Crystal & Symmetry & Method & Result \\
\hline
VFeSb & F-43m & HSEsol+SOC & computed E$_{gap}$ 1.38 eV \\
rhombohedral As$_2$SSe$_2$ & R-3m & r2SCAN+D3(BJ) & CBM effective mass 0.15 m₀ \\